Calculated properties

Calculations on the reaction Ta((CH3)3CN)(N(CH3)2)3(NH)* → Ta((CH3)3CN)(N(CH3)2)3* + NH* on N-terminated ε-TaN(10-11) with r2SCAN+rVV10//rev-vdW-DF2 (remark: the same calculation in rev-vdW-DF2 missed its lab check; the saddle has no imaginary mode on a rigid slab; the barrier may be too low, as DFT didn't follow the whole path) yield a reaction barrier measured from the adsorbed reactant of 0.22 eV.

With optB88-vdW//rev-vdW-DF2, we obtain for the reaction CCHCHCHCCHC* → CHCCHCHCHC* + C* on Rh(211) (remark: the same calculation in rev-vdW-DF2 missed its lab check) a reaction barrier measured from the adsorbed reactant of 1.24 eV.

With optB88-vdW//rev-vdW-DF2, we obtain for Mo(N(CH3)2)4* → Mo(CH3NCH2)(N(CH3)2)3* + H* on O-precovered Mo(110) (11.4 O/nm²) (supercell area of 1.75 nm²) (remark: the same calculation in rev-vdW-DF2 missed its lab check on clean surfaces' barriers; includes a transfer of charge that depends on the cell, and is probably overstated; an adsorbed state may be short-lived; it may split as it lands; the layer has a lower arrangement that the search missed) a reaction barrier measured from the adsorbed reactant of 0.69 eV.

With RPBE//rev-vdW-DF2, we obtain for dissociation of adsorbed SiClF2 into SiClF* and F* on Si-terminated t-MoSi2(112) (tetragonal) (remark: the saddle has no imaginary mode on a rigid slab) a reaction barrier measured from the adsorbed reactant of 0.67 eV.

With r2SCAN+rVV10//rev-vdW-DF2, we obtain for the reaction SiI2CH3* → CH3* + SiI2* on Si-terminated TaSi2(10-12) (remark: the same calculation in rev-vdW-DF2 missed its lab check) a reaction barrier measured from the adsorbed reactant of 1.02 eV.

With r2SCAN+rVV10//rev-vdW-DF2, we obtain for the surface reaction cyclo[C(CHCH3)CCHCHCH](ads) → cyclo[C(CHCH2)CCHCHCH](ads) + H(ads) on Ru(10-15) (remark: the same calculation in rev-vdW-DF2 missed its lab check) a reaction barrier measured from the adsorbed reactant of 0.33 eV.

With optB88-vdW//rev-vdW-DF2, we obtain for the reaction TiCl* → Ti* + Cl* on Si/Ti-terminated C54-TiSi2(131) (axes a < b < c) (remark: the same calculation in rev-vdW-DF2 missed its lab check) a reaction barrier measured from the adsorbed reactant of 0.81 eV.

Calculations on the reaction CH3C(O)O* → CH2C(O)O* + H* on Ir(211) with optB88-vdW//rev-vdW-DF2 (remark: the same calculation in rev-vdW-DF2 missed its lab check) yield a reaction barrier measured from the adsorbed reactant of 1.50 eV.

With rev-vdW-DF2, we obtain for the reaction CH3CH2CH2CH3* → CH3CH2CH2CH2* + H* on Al/Sc-terminated Al3Sc(111) (remark: this method missed its lab check) a reaction barrier measured from the adsorbed reactant of 1.27 eV and a TS energy vs. gas-phase reactant of 0.84 eV.

With rev-vdW-DF2, we obtain for decomposition of adsorbed CH3N(C)CH2CNC to adsorbed CH3N(C)CH2C and adsorbed CN on the Ni(111) surface (remark: this method missed its lab check) a reaction barrier measured from the adsorbed reactant of 0.45 eV.

With RPBE//rev-vdW-DF2, we obtain for the reaction C2H5* → C2H4* + H* on Al-terminated θ-CuAl2(001) precovered with 10.9 N per nm² (1.46 nm² cell) (remark: the surface itself rearranges; may include a further rebuilding of the surface) a reaction barrier measured from the adsorbed reactant of 1.65 eV, an E_TS − E(separately adsorbed products) of 0.28 eV and a TS energy shift, covered minus clean surface, gas-referenced of 0.65 eV.

Calculations on Ti(HCl)NCl* → TiNCl* + HCl* on N/Ti-terminated TiN(100) with RPBE//rev-vdW-DF2 (remark: freeing the products takes more than this barrier; a reactant or product has no intact minimum) yield a reaction barrier measured from the adsorbed reactant of 0.14 eV.